MgIrRhAl in #216, +3% biaxial strain in the (001) plane
functional: WC
electronic DOS in a window of about ±0.2 eV centered on the Fermi energy: 0.290 states/eV per atom
average Fermi velocity: 8.575 10⁵ m/s

Pt4GeSi in P4/mmm
functional: DFT (r2SCAN)
electronic DOS in a window of about ±0.2 eV centered on the Fermi energy: 0.252 states/eV per atom

Sc<sub>2</sub>AsBi in #123
functional: LDA (VWN)+SOC
electronic DOS in a window of about ±0.2 eV centered on the Fermi energy: 0.164 states/eV per atom
average Fermi velocity: 4.935 10⁵ m/s

Sn<sub>3</sub>Se<sub>4</sub> in #12
functional: TM
electronic DOS in a window of about ±0.2 eV centered on the Fermi energy: 0.402 states/eV per atom